Calculated properties

C40 TaGe2 by r²SCANh => heat of formation -0.2 eV atom⁻¹